Simulation summary

1. ThMgAsN (space group R-3m): r2SCAN meta-GGA net spin moment 0.00 μB/atom
2. andalusite-type Al2GeO5: r2SCAN meta-GGA net spin moment 0.00 μB/atom
3. MgZnGe2As4 (space group I-4), carriers: electrons, per-atom: 0.1: r2SCAN meta-GGA SC transition temperature (r2SCAN, electron-doped, 0.1 e⁻/atom) 12.5 K, anisotropic T_c at a doping of 0.1 electrons per atom (r2SCAN) 12.9 K, e-ph coupling parameter for 0.1 excess electrons per atom using the r²SCAN functional 2.10, Allen-Dynes logarithmic average frequency ω_ln for n-type doping of 0.1 carriers per atom, calculated with r2SCAN 5.7 meV
4. β-PbTeO3: DD-RSH-CAM with spin-orbit coupling computed band gap E_g 4.18 eV
5. Sr6Ni5O15 (space group P321): r2SCAN+U E_form -2.01 eV per atom
6. MgZnS2 (space group Pna21): HSE06 hybrid DFT atomic volume 21.3 Å³ per atom
7. PbCu2O2 (space group C2/c), temperature: 300: Boltzmann equation in the hybrid HSE06 orientationally averaged κ_ph at T = 300 K from the BTE with HSE06 force constants 3.46 W/mK, phonon thermal conductivity κ_ph in the direction where it is lowest, from the Boltzmann equation with HSE06 at 300 K 2.80 W/mK, κ_L anisotropy (max/min) at 300 K from the HSE06 phonon BTE 1.56, average frequency-normalised phonon broadening at 300 K at the HSE06 level 2.1 %, relative coherence contribution to the lattice thermal conductivity at 300 K (HSE06) 5.00 %
8. TiVB2 (space group Amm2): DFT (PBEsol) E_form -0.89 eV per atom
9. SrHf(BO3)2 (space group R-3): r2SCAN meta-GGA bulk elastic modulus 112 GPa
10. BiIn7Sb2Te6 (space group P1): HSE06 hybrid DFT computed smallest valence-to-conduction band separation at the same k-point 1.03 eV, calculated density 5.75 g/cm3, formation energy with respect to competing phases 20 meV/atom
11. CrO2 (space group Pbcn): r2SCAN+U calculated density 4.94 g/cm3, formation energy with respect to competing phases 23 meV/atom, total DOS at the Fermi energy 0.19 per eV per atom [observed: CrO2 (tetragonal, P42/mnm): density 4.89 g/cm³ (298 K)]
12. Mo2Co (space group I4/mcm): DFT (PBEsol) shear modulus of elasticity 118 GPa, Young's modulus of elasticity 311 GPa
13. K3Ta2As (space group Cmcm): a learned potential, on a structure that the potential relaxed and DFT didn't V_MLIP (MLIP-relaxed geometry, not DFT-relaxed) 44.10 Å³ per atom, MLFF formation energy E_form of the MLFF-optimised structure without DFT re-optimisation -0.245 eV per atom, energy relative to competing phases from a machine-learning potential, on a geometry optimized with the potential but not with DFT 45 meV/atom
14. Sn3Te2Se (space group Pnma): r2SCAN+rVV10 calculated density 6.23 g/cm3, formation energy with respect to competing phases 17 meV/atom
15. RbSn2P2 (space group R-3m), (01-18) face: r2SCAN meta-GGA work function Φ 3.73 eV
16. Cu3TeS2 (space group Imm2), (051) face: r2SCAN meta-GGA surface formation energy 0.49 J/m^2
17. BeS (space group P42/mnm), (100) face: r2SCAN+rVV10 surface formation energy 0.57 J/m^2
18. Ca2YC6 (space group C2/m): r2SCAN, from the optical spectrum free-carrier plasma frequency ω_p 3.06 eV
19. NaSnCl3 (space group R3c): r2SCAN meta-GGA computed smallest valence-to-conduction band separation at the same k-point 4.01 eV
20. MgAl2SiN4 (space group I-42m): r2SCANh E_form -1.48 eV per atom
21. Ge3As4 (space group I-42m), (100) surface: r2SCAN meta-GGA surface formation energy 0.59 J/m^2
22. wurtzite ZnS, wavelength: 193: HSE06 with independent particles, at long wavelengths zero-frequency refractive index n(0) from HSE06 bands in the IPA 2.22, long-wavelength birefringence in the independent-particle approximation with HSE06 bands 0.016 [observed: ZnS (phase not stated): refractive index 2.35 (nominal, over 0.4-20 um); ZnS (wurtzite, P63mc): size of the birefringence 0.02]
23. GdNbO3 (space group Pca21): HSE06, on the structure from r2SCAN HSE06 electronic dielectric constant 6.86
24. Ca3As2O6 (space group P21/c): G₀W₀@r2SCAN (with r2SCAN's spin-orbit coupling added) computed spin-orbit-corrected G0W0 minimum direct gap 6.00 eV, computed minimum direct gap minus fundamental gap from G0W0 with spin-orbit coupling 0.02 eV
25. ZnO (space group Pnma): r2SCAN+rVV10 E_form -1.61 eV per atom [observed: ZnO (hexagonal, P63mc): formation enthalpy -350.5 kJ/mol, or -1.816 eV/atom (298 K)]
26. Li2C2 (space group Immm): r2SCAN+rVV10 calculated density 1.36 g/cm3, formation energy with respect to competing phases 20 meV/atom, cohesive energy per atom 4.73 eV per atom [observed: density 1.3 g/cm³ (orthorhombic)]
27. AgGaTeS (space group Cc), temperature: 900, bands: hse06, carriers: electrons, doping: 19: phonons at Γ and the response to a field (r2SCAN) total (electronic + ionic) dielectric constant passed to AMSET 11.0, effective polar optical phonon energy 28 meV
28. spinel ZnGa2O4 (space group Fd-3m): HSE06 hybrid DFT computed smallest valence-to-conduction band separation at the same k-point 4.61 eV, bandgap calculated with spin–orbit coupling (SOC) 4.40 eV
29. Zr3AlN (space group Cmcm): r2SCAN, for the best-conducting or the mean polarisation (remark: above a zero of ε1 at 2.05 eV that is too damped to count) lowest plasmon energy for the most conductive or the average polarisation 16.59 eV
30. SrCuO3 (space group Pm-3m): r2SCAN meta-GGA atomic volume 11.2 Å³ per atom
31. Ba3Ga3N5 (space group P-1), (-111) face: r2SCAN meta-GGA surface formation energy 0.66 J/m^2
32. CuTeSeBr (space group P21/c): r2SCAN+rVV10 net spin moment 0.00 μB/atom